Computed values

According to DFT-r2SCAN, In<sub>2</sub>Tl<sub>3</sub>Cl<sub>2</sub>Br<sub>3</sub> in Cm (-2.4% isotropic strain within the (001) plane) has a cell volume per atom of 34.7 Å³/atom.
According to TM, SrAgGe3 in Fmm2 has a cell volume per atom of 21.3 Å³/atom.
At the DFT-r2SCAN level, InTi<sub>2</sub>Hf<sub>3</sub> in Cmmm (under 3 GPa) shows a cell volume per atom of 19.8 Å³/atom.
At the r2SCAN+rVV10 level, Ga<sub>4</sub>NP<sub>3</sub> in Amm2 shows a cell volume per atom of 17.7 Å³/atom.
According to MACE-MPA-0 (machine-learned potential), InBa<sub>2</sub>O<sub>3</sub>Cl in P4/nmm has a cell volume per atom of 20.4 Å³/atom.
According to DFT-HSE06, Ca<sub>2</sub>P in Pnnm has a cell volume per atom of 32.3 Å³/atom.
According to MACE-MPA-0 (machine-learned potential), GaCuKBO<sub>4</sub> in I-4 has a cell volume per atom of 11.2 Å³/atom.
At the OFR2 level, Fe<sub>3</sub>VZr<sub>2</sub> in R-3m (under 16 GPa) shows a cell volume per atom of 13.1 Å³/atom.
According to MS-PBEl, AlY<sub>3</sub>Sb<sub>4</sub> in R3m has a cell volume per atom of 39.1 Å³/atom.
According to mBEEF, ordered Hg<sub>0.8</sub>Mg<sub>0.2</sub>S<sub>0.8</sub>Se<sub>0.2</sub> in R3m has a cell volume per atom of 26.2 Å³/atom.
According to PET-OMat-S (machine-learned potential), RbLiCl2 in P4/nmm (+0.8% uniaxial strain along [001]) has a cell volume per atom of 27.2 Å³/atom.
According to HSE06+D3, LuHTeSe in Pm has a cell volume per atom of 26.5 Å³/atom.
At the DFT-r2SCAN level, GaB2As3 in I-4m2 shows a cell volume per atom of 16.4 Å³/atom.
At the DFT-HSE06 level, In<sub>2</sub>V<sub>5</sub>Nb in I4/mmm shows a cell volume per atom of 15.6 Å³/atom.
According to DFT-r2SCAN, MgHgZn2Se4 in P3m1 has a cell volume per atom of 25.2 Å³/atom.
According to DFT-PBEsol, MoTiGe<sub>2</sub>Si<sub>2</sub> in Amm2 (ε_[001] = -2%, uniaxial) has a cell volume per atom of 14.2 Å³/atom.
At the DFT-HSE06 level, PbSn<sub>4</sub>Se<sub>5</sub> in I4/m (under 8 GPa) shows a cell volume per atom of 24.5 Å³/atom.
According to DFT-PBEsol, ordered In<sub>0.5</sub>Al<sub>0.5</sub>S<sub>0.5</sub>Te<sub>0.5</sub> in Pm has a cell volume per atom of 25.5 Å³/atom.
At the DFT-PBEsol level, BaHBrCl in Pm (+0.5% isotropic strain within the (001) plane) shows a cell volume per atom of 26.0 Å³/atom.
At the PET-OMAD-S (machine-learned potential) level, SnSi<sub>4</sub>C in Cm shows a cell volume per atom of 18.3 Å³/atom.
According to DFT-HSE06, RhPtB<sub>2</sub> in I-4m2 (under 4.5 GPa) has a cell volume per atom of 13.0 Å³/atom.
According to DFT-PBEsol, HgBeS<sub>2</sub> in Cm has a cell volume per atom of 18.9 Å³/atom.
At the r2SCAN+D3(BJ) level, Pt2Se3Te in P3m1 (at 1 GPa) shows a cell volume per atom of 21.1 Å³/atom.
At the DFT-HSE06 level, IrCdRbIBr<sub>3</sub>Cl<sub>2</sub> in P1 shows a cell volume per atom of 34.5 Å³/atom.